Task: estimate the r2SCAN+rVV10 result for the reaction O-H* + MoO2Cl2 → O-MoO2Cl* + HCl on amorphous TiO$_2$ with 4.1 OH/nm² (slab cell with a surface area of 1.46 nm²) (remark: one patch of a glass that a learned potential made).
Answer: length of the new Mo-O bond in the product 2.06 Å

Q: What does r2SCAN+rVV10 give for the reaction Mo(CO)6 → Mo(CO)5* + CO on 2×1 reconstruction of Si(100) with one OH and one H coadsorbed on each dimer and OH at the same end of every dimer in a row (slab cell with a surface area of 1.18 nm²)?
A: The length of the new Mo-O bond in the product is 2.29 Å.

Task: estimate the r2SCAN+rVV10 result for the reaction O-H* + MoCp2H2 → O-MoH(C5H5)2* + H2 (MoCp2H2 = bis(cyclopentadienyl)dihydridomolybdenum) on a-MoO$_3$ with 4.1 OH/nm² (Mo native oxide model) (slab cell with a surface area of 1.46 nm²) (remark: one patch of a glass that a learned potential made).
Answer: length of the new Mo-O bond in the product 1.93 Å

Task: estimate the r2SCAN+rVV10 result for the reaction O-H* + MoO2Cl2 → O-MoO2Cl* + HCl (first ligand exchange) on Si0.5Ge0.5(100), with OH on each dimer's Si and H on its Ge, on alternate sides of the row (lateral cell area of 1.22 nm²) (remark: one random arrangement of the alloy).
Answer: length of the new Mo-O bond in the product 1.83 Å

Q: What does r2SCAN+rVV10 give for the reaction O-H* + MoCp2H2 → O-MoH2(C5H5)* + CpH (MoCp2H2 = bis(cyclopentadienyl)dihydridomolybdenum) on β-Si3N4(0001) with 6.0 OH and 6.0 NH per nm² (1.50 nm² cell) (remark: the slab has a lower form)?
A: The length of the new Mo-O bond in the product is 1.88 Å.

Task: estimate the r2SCAN+rVV10 result for the reaction O-H* + Mo(NtBu)2(NMe2)2 → O-Mo(NtBu)2(NMe2)* + HNMe2 (first ligand exchange) on α-cristobalite SiO2(101) with 4.9 single silanols per nm² (1.63 nm² cell).
Answer: length of the new Mo-O bond in the product 1.94 Å

Q: What does r2SCAN+rVV10 give for the reaction MoO2Cl2 → MoO2Cl* + Cl* (dissociative adsorption) on bare bixbyite In2O3(111) (1.78 nm² cell)?
A: The length of the new Mo-O bond in the product is 1.88 Å and the length of the new Cl-In bond in the product is 2.62 Å.

Q: What does r2SCAN+rVV10 give for the reaction O-H* + MoO2Cl2 → O-MoO2Cl* + HCl on amorphous Ta$_2$O$_5$ with 4.7 OH/nm² (slab cell with a surface area of 1.27 nm²) (remark: one patch of a glass that a learned potential made; other bonds change too; the slab has a lower form)?
A: The length of the new Mo-O bond in the product is 1.81 Å.

Q: What does r2SCAN+rVV10 give for the reaction MoO2Cl2 → MoO2Cl* + Cl* (dissociative adsorption) on monoclinic-phase WO$_3$(001) with no adsorbates (lateral cell area of 1.08 nm²)?
A: The length of the new Mo-O bond in the product is 1.84 Å and the length of the new Cl-W bond in the product is 2.41 Å.

Q: What does r2SCAN+rVV10 give for the reaction O-H* + MoO2Br2 → O-MoO2Br* + HBr on amorphous HfO$_2$ with 6.7 OH/nm² (slab cell with a surface area of 1.19 nm²) (remark: one patch of a glass that a learned potential made)?
A: The length of the new Mo-O bond in the product is 1.79 Å.

Task: estimate the r2SCAN+rVV10 result for the reaction O-H* + Mo(NMe2)4 → O-Mo(NMe2)3* + HNMe2 (Mo(NMe2)4 = tetrakis(dimethylamido)molybdenum) on monoclinic ZrO$_2$($\bar{1}$11), hydroxylated (4.5 bridging OH per nm²) (slab cell with a surface area of 1.33 nm²).
Answer: length of the new Mo-O bond in the product 1.94 Å